| Crystal | Symmetry | Case | Theory | Remark | Result |
|---|---|---|---|---|---|
| tetragonal AgZnPS4 | I-4 | n-type conduction | HSE06 with spin–orbit coupling | - | S (900 K, doping 1e+18 cm⁻³) -791 μV K⁻¹; S (900 K, doping 1e+19 cm⁻³) -593 μV K⁻¹; S (900 K, doping 1e+20 cm⁻³) -395 μV K⁻¹; S (900 K, doping 1e+21 cm⁻³) -197 μV K⁻¹ |
| Zn3(BO3)(PO4) | Cm | holes | r2SCAN with spin–orbit coupling | - | S (900 K, doping 1e+18 cm⁻³) 788 μV K⁻¹; S (900 K, doping 1e+19 cm⁻³) 589 μV K⁻¹; S (900 K, doping 1e+20 cm⁻³) 391 μV K⁻¹; S (900 K, doping 1e+21 cm⁻³) 193 μV K⁻¹ |
| Ag3Bi3TiS8 | R-3m | holes | HSE06 with spin–orbit coupling | - | S (900 K, doping 1e+18 cm⁻³) 529 μV K⁻¹; S (900 K, doping 1e+19 cm⁻³) 422 μV K⁻¹; S (900 K, doping 1e+20 cm⁻³) 236 μV K⁻¹; S (900 K, doping 1e+21 cm⁻³) 103 μV K⁻¹ |
| rhombohedral Sr3Lu4O9 | R3 | hole-type charge carriers | r2SCAN with spin–orbit coupling | The holes are so heavy that they may hop rather than move in bands, which the calculation assumes | S (900 K, doping 1e+18 cm⁻³) 827 μV K⁻¹; S (900 K, doping 1e+19 cm⁻³) 629 μV K⁻¹; S (900 K, doping 1e+20 cm⁻³) 430 μV K⁻¹; S (900 K, doping 1e+21 cm⁻³) 232 μV K⁻¹ |
| rhombohedral BiZnO3 | R3 | hole-type charge carriers | HSE06 with spin–orbit coupling | - | S (900 K, doping 1e+18 cm⁻³) 786 μV K⁻¹; S (900 K, doping 1e+19 cm⁻³) 597 μV K⁻¹; S (900 K, doping 1e+20 cm⁻³) 398 μV K⁻¹; S (900 K, doping 1e+21 cm⁻³) 200 μV K⁻¹ |
| monoclinic indium trinitrate | Cc | hole-type charge carriers | HSE06 with spin–orbit coupling | The holes are so heavy that they may hop rather than move in bands, which the calculation assumes | S (900 K, doping 1e+18 cm⁻³) 775 μV K⁻¹; S (900 K, doping 1e+19 cm⁻³) 576 μV K⁻¹; S (900 K, doping 1e+20 cm⁻³) 377 μV K⁻¹; S (900 K, doping 1e+21 cm⁻³) 174 μV K⁻¹ |
| monoclinic ordered Ba0.2Ca0.8Se | C2/m | hole-type charge carriers | r2SCAN with spin–orbit coupling | - | S (900 K, doping 1e+18 cm⁻³) 648 μV K⁻¹; S (900 K, doping 1e+19 cm⁻³) 450 μV K⁻¹; S (900 K, doping 1e+20 cm⁻³) 258 μV K⁻¹; S (900 K, doping 1e+21 cm⁻³) 99 μV K⁻¹ |
| monoclinic ordered Mg0.5Cd0.5S | Cm | hole-type charge carriers | HSE06 with spin–orbit coupling | - | S (900 K, doping 1e+18 cm⁻³) 765 μV K⁻¹; S (900 K, doping 1e+19 cm⁻³) 567 μV K⁻¹; S (900 K, doping 1e+20 cm⁻³) 371 μV K⁻¹; S (900 K, doping 1e+21 cm⁻³) 190 μV K⁻¹ |
| monoclinic PtN2S2 | C2/m | hole-type charge carriers | r2SCAN with spin–orbit coupling | - | S (900 K, doping 1e+18 cm⁻³) 866 μV K⁻¹; S (900 K, doping 1e+19 cm⁻³) 668 μV K⁻¹; S (900 K, doping 1e+20 cm⁻³) 470 μV K⁻¹; S (900 K, doping 1e+21 cm⁻³) 270 μV K⁻¹ |
| hexagonal argentous fluoride | P63/mmc | n-type conduction | HSE06 with spin–orbit coupling | - | S (900 K, doping 1e+18 cm⁻³) -530 μV K⁻¹; S (900 K, doping 1e+19 cm⁻³) -334 μV K⁻¹; S (900 K, doping 1e+20 cm⁻³) -152 μV K⁻¹ |
| orthorhombic BaY2S4 | Pnma | n-type conduction | HSE06 with spin–orbit coupling | - | S (900 K, doping 1e+18 cm⁻³) -566 μV K⁻¹; S (900 K, doping 1e+19 cm⁻³) -368 μV K⁻¹; S (900 K, doping 1e+20 cm⁻³) -180 μV K⁻¹ |
| pyrochlore terbium titanate | - | hole-type charge carriers | r2SCAN with spin–orbit coupling | - | S (900 K, doping 1e+18 cm⁻³) 808 μV K⁻¹; S (900 K, doping 1e+19 cm⁻³) 610 μV K⁻¹; S (900 K, doping 1e+20 cm⁻³) 412 μV K⁻¹; S (900 K, doping 1e+21 cm⁻³) 212 μV K⁻¹ |
| hexagonal K3ScSi2O7 | P63/mmc | n-type conduction | r2SCAN with spin–orbit coupling | - | S (900 K, doping 1e+18 cm⁻³) -577 μV K⁻¹; S (900 K, doping 1e+19 cm⁻³) -380 μV K⁻¹; S (900 K, doping 1e+20 cm⁻³) -191 μV K⁻¹; S (900 K, doping 1e+21 cm⁻³) -53 μV K⁻¹ |
| delafossite LuAgO2 | - | hole-type charge carriers | r2SCAN with spin–orbit coupling | - | S (900 K, doping 1e+18 cm⁻³) 816 μV K⁻¹; S (900 K, doping 1e+19 cm⁻³) 618 μV K⁻¹; S (900 K, doping 1e+20 cm⁻³) 420 μV K⁻¹; S (900 K, doping 1e+21 cm⁻³) 227 μV K⁻¹ |
| monoclinic IrSi3P3 | P21 | n-type conduction | HSE06 with spin–orbit coupling | - | S (900 K, doping 1e+18 cm⁻³) -693 μV K⁻¹; S (900 K, doping 1e+19 cm⁻³) -495 μV K⁻¹; S (900 K, doping 1e+20 cm⁻³) -300 μV K⁻¹; S (900 K, doping 1e+21 cm⁻³) -122 μV K⁻¹ |
| rhombohedral Sb2TeSe2 | R3m | n-type conduction | r2SCAN with spin–orbit coupling | The undoped crystal's own electrons and holes change the coefficient by 10 μV/K or more up to 10¹⁹ per cm³ at 600 K and up to 10¹⁹ at 900 K, and the second set's often at heavier doping and lower temperature too. Those values, of which some even have their sign reversed, hang on the gap, and on giving electrons and holes the same relaxation time. r2SCAN usually makes a gap too narrow. HSE06 gives these bands a gap of 0.32 eV | S (900 K, doping 1e+18 cm⁻³) 36 μV K⁻¹; S (900 K, doping 1e+19 cm⁻³) -71 μV K⁻¹; S (900 K, doping 1e+20 cm⁻³) -168 μV K⁻¹ |